Simulation summary

[RPBE//r2SCAN+rVV10] (100)-oriented HfF4 surface, reaction Hf* + 4 F* + 4 Ga(NMe2)3(g) → Hf vacancy + Hf(NMe2)4(g) + 4 GaF(NMe2)2(g) at a top Hf atom (originally bonded to 6 F), 1.52 nm^2 surface supercell (remark: r2SCAN+rVV10 missed its lab check on which materials etch): overall reaction energy, normalized per atom removed = 2.37 eV
[RPBE//r2SCAN+rVV10] bulk crystalline ZnO (space group P63mc), etch reaction ZnO(s) + 2 HCl(g) + 2 THF(g) → ZnCl2(THF)2(g) + H2O(g) (remark: only r2SCAN+rVV10 has a lab check's verdict): overall reaction energy, normalized per atom removed = -1.38 eV
[RPBE//r2SCAN+rVV10] bulk NiF2 (space group P42/mnm), etch reaction NiF2(s) + Hacac(g) → NiF(acac)(g) + HF(g) (remark: only r2SCAN+rVV10 has a lab check's verdict): overall reaction energy, normalized per atom removed = 1.01 eV
[ωB97M-V//r2SCAN+rVV10] five-coordinate site of α-AlF3(01-12), reaction Al* + 3 F* + PMe3(g) → Al vacancy + AlF3(PMe3)(g) at a top Al atom (originally bonded to 5 F), 1.92 nm^2 surface supercell (remark: not checked against measurements): overall reaction energy, normalized per atom removed = 3.93 eV
[HSE06-D3(BJ)//r2SCAN+rVV10] (010)-oriented YF3 surface, reaction Y* + 3 F* + Hhfac(g) → Y vacancy + YF2(hfac)(g) + HF(g) at a top Y atom (originally bonded to 8 F), 1.66 nm^2 surface supercell (remark: r2SCAN+rVV10 missed its lab check on which materials etch): overall reaction energy, normalized per atom removed = 5.14 eV
[r2SCAN+rVV10] bulk crystalline LaF3 (space group P-3c1), etch reaction LaF3(s) + 2 HBr(g) → LaFBr2(g) + 2 HF(g): overall reaction energy, normalized per atom removed = 4.48 eV
[rev-vdW-DF2//r2SCAN+rVV10] (01-12)-oriented InF3 surface, reaction In* + 3 F* + 3 HCl(g) → In vacancy + InCl3(g) + 3 HF(g) at a top In atom (originally bonded to 6 F), 1.17 nm^2 surface supercell (remark: r2SCAN+rVV10 missed its lab check on which materials etch): overall reaction energy, normalized per atom removed = 2.53 eV
[r2SCAN+rVV10] bulk crystalline HfO2 (space group P21/c), etch reaction HfO2(s) + 4 Hacac(g) → Hf(acac)4(g) + 2 H2O(g): overall reaction energy, normalized per atom removed = -0.03 eV
[HSE06-D3(BJ)//r2SCAN+rVV10] β-ZrF4(100), reaction Zr* + 4 F* + 2 iPrOH(g) → Zr vacancy + ZrF2(OiPr)2(g) + 2 HF(g) at a top Zr atom (originally bonded to 6 F), 1.54 nm² cell (remark: r2SCAN+rVV10 missed its lab check on which materials etch): overall reaction energy, normalized per atom removed = 3.74 eV
[HSE06-D3(BJ)//r2SCAN+rVV10] fluorinated α-Al2O3(0001) with 15.3×10¹⁴ F/cm², reaction Al* + 3 F* + 3 CH3OH(g) → Al vacancy + Al(OCH3)3(g) + 3 HF(g) at a top Al atom (originally bonded to 3 O and 3 F), 1.37 nm^2 surface supercell (remark: r2SCAN+rVV10 missed its lab check on which materials etch): overall reaction energy, normalized per atom removed = 6.07 eV
[HSE06-D3(BJ)//r2SCAN+rVV10] GaF3(01-12) with an extra GaF3 formula unit, reaction Ga* + 3 F* + Sn(acac)2(g) → GaF2(acac)(g) + SnF(acac)(g) at the added Ga atom (originally bonded to 6 F), 2.01 nm^2 surface supercell (remark: r2SCAN+rVV10 missed its lab check on which materials etch): overall reaction energy, normalized per atom removed = 1.19 eV
[RPBE//r2SCAN+rVV10] bare bixbyite In2O3(111), reaction In* + 3 iPrOH(g) → In vacancy holding 3 H + In(OiPr)3(g) at a top In atom (originally bonded to 5 O), 1.78 nm² cell (remark: r2SCAN+rVV10 missed its lab check on which materials etch): overall reaction energy, normalized per atom removed = 1.32 eV
[RPBE//r2SCAN+rVV10] (0001) surface of cobalt with one adatom, reaction Co* + 2 HCl(g) + TMEDA(g) → CoCl2(TMEDA)(g) + H2(g) (TMEDA = tetramethylethylenediamine) at the added Co atom (originally bonded to 3 Co), 1.31 nm^2 surface supercell (remark: not checked against measurements): overall reaction energy, normalized per atom removed = -1.35 eV
[HSE06-D3(BJ)//r2SCAN+rVV10] fluorinated bixbyite Y2O3(111) with 3.1 F/nm², reaction Y* + 3 F* + 2 Al(CH3)3(g) → Y vacancy + YF(CH3)2(g) + 2 AlF(CH3)2(g) at a top Y atom (originally bonded to 3 O and 3 F), 1.94 nm^2 surface supercell (remark: r2SCAN+rVV10 missed its lab check on which materials etch): overall reaction energy, normalized per atom removed = 9.74 eV
[ωB97M-V//r2SCAN+rVV10] amorphous HfO2 with 6.7 F per nm², reaction Hf* + 4 F* + 2 HBr(g) → Hf vacancy + HfF2Br2(g) + 2 HF(g) at a top Hf atom (originally bonded to 5 F and 1 O), 1.19 nm² cell (remark: r2SCAN+rVV10 missed its lab check on which materials etch; one patch of a glass that a learned potential made; the surface is metastable, as it has a lower form): overall reaction energy, normalized per atom removed = 4.86 eV
[r2SCAN+rVV10] fluorinated β-Ga2O3(010) with 11.6 F/nm², reaction Ga* + 3 F* + 3 SiH4(g) → Ga vacancy + GaH3(g) + 3 SiH3F(g) at a top Ga atom (originally bonded to 3 F and 2 O), 1.37 nm^2 surface supercell (remark: this method missed its lab check on which materials etch; the surface is metastable, as it has a lower form): overall reaction energy, normalized per atom removed = 3.45 eV
[HSE06-D3(BJ)//r2SCAN+rVV10] bulk HfF4 (space group C2/c), etch reaction HfF4(s) + 3 HBr(g) → HfFBr3(g) + 3 HF(g) (remark: only r2SCAN+rVV10 has a lab check's verdict): overall reaction energy, normalized per atom removed = 2.70 eV
[r2SCAN+rVV10] bulk crystalline MgCl2 (space group R-3m), etch reaction MgCl2(s) + 2 H(Me2amd)(g) → Mg(Me2amd)2(g) + 2 HCl(g) (Me2amd = N,N'-dimethylacetamidinate): overall reaction energy, normalized per atom removed = 3.28 eV